Simulation summary

| formula | functional | remark | result |
|---|---|---|---|
| W5Si3(101) (I4/mcm)/PrHg(111) (Pm-3m) interface | r2SCAN+rVV10 | - | work of separation 2.99 J/m^2; shortest nearest-neighbour distance across the interface 2.77 angstrom; work function of W5Si3 minus that of PrHg 2.00 eV |
| Ta(110) coating on BaO-terminated BaZrO3(001) | r2SCAN+rVV10 | this method failed a lab check: a work of adhesion's change between two substrates | work of separation 1.08 J/m^2; metal–substrate work of adhesion W_a (not exceeding 2σ_metal) 1.08 J/m^2; Young's contact angle 128 ° |